Crystal & Symmetry & Method & Remark & Energy relative to the composition-weighted average of SnHg₃S₄ and SnZn₃S₄ in their P4̄3m forms [meV per atom] \\
\hline
SnZn₂HgS₄ & P4̄2m & rev-vdW-DF2 & doubtful: the cell and its end members may not have kept one structure & -7.743 \\